DFT results

Experimentally, S (Fddd) has a cohesive energy of 66.1 kcal/mol (0 K). Experimentally, S (octahedral (orthorhombic), Fddd) has a density of 2.07 g/cm³ (273 K). r2SCAN+rVV10 predicts that cyclodecasulfur (S) has a crystal density of 2.10 g/cm3, an energy above the lowest-energy combination of other phases of 27 meV/atom and an E_coh of 3.05 eV per atom.
DFT-r2SCAN gives Hf3Co2Si3 (Cmcm) a bulk modulus B of 178 GPa.
DFT-r2SCAN gives Ba₂Sr(PO₄)₂ (R-3m, No. 166) a calculated band gap of 6.12 eV.
r2SCAN+rVV10 predicts that the (011) surface of ZnCr₂F₁₂ (P-1, No. 2) has a surface formation energy of 0.30 J m-2.
DFT-r2SCAN gives Al₄GeO₈ (C2/m, No. 12) a formation energy per atom of -2.97 eV per atom.
DFT-r2SCAN predicts that Zr₂Ni₁₇ (P6₃/mmc, No. 194) has a volume per atom of 11.7 Å^3/atom.
diffusion Monte Carlo on cohesion (with LDA's fixed nodes) gives Ba2CaSbO5F (I4mm) an atomisation energy per atom calculated with diffusion QMC of 5.22 eV per atom.
r2SCAN+rVV10 gives wurtz-stannite Cu₂MgSiS₄ a magnetic moment per atom of 0.00 μ_B/atom.
r2SCAN+rVV10 gives henmilite (Ca₂Cu[B(OH)₄]₂(OH)₄) a volume per atom of 8.2 Å^3/atom.
DFT-r2SCAN gives the (110) surface of cubic TaN (remark: perhaps lowered by a distortion) a surface formation energy of 1.62 J m-2.
DFT-r2SCAN predicts that C2H7B7P2ICl (P21/c) has a crystal density of 1.91 g/cm3, an energy above the lowest-energy combination of other phases of 198 meV/atom and an E_coh of 4.37 eV per atom.
DFT-r2SCAN predicts that the (113) surface of Mn₆GeSi (P4/mmm, No. 123) has a surface formation energy of 1.77 J m-2.
DFT-r2SCAN predicts that Fe3Ni2 (P4/mmm) has a crystal density of 8.36 g/cm3, an energy above the lowest-energy combination of other phases of 18 meV/atom, an E_coh of 4.73 eV per atom and an electronic density of states at the Fermi level N(E_F) of 0.67 per eV per atom.
DFT-r2SCAN predicts that the (0001) surface of Hf₃ZrC₂ (R-3m, No. 166) has a WF of 4.58 eV.
DFT-HSE06 predicts that Cu₄P₃Se₄ (P-1, No. 2) has a calculated direct band gap of 1.91 eV.
r2SCAN+rVV10 predicts that MgHgTe₂ (Pmn2₁, No. 31) has a volume per atom of 34.0 Å^3/atom.